Calculated properties

| Formula | Case | Theory | Remark | Change in mean electron barrier of both interfaces on polarization reversal (P<sub>up</sub> − P<sub>down</sub>) [eV] | Energy difference between polarization states (up minus down) [J/m2] |
|---|---|---|---|---|---|
| TiN/Al<sub>0.67</sub>Sc<sub>0.33</sub>N/TiN stack in short circuit ((0001)-oriented wurtzite film, Ti-terminated (111) electrodes) | 8 cation planes thick, ordered alloy with zigzag chains of the rarer cation, rock-salt TiN strained to fit the film, abrupt single-domain model, with W in place of the metal of the electrode's first plane at its top interface | PBEsol on r2SCAN+rVV10 geometries | not checked against measurements; the electrode is strained by up to 5.6%; an electrode reconstructed | -0.14 | -0.96 |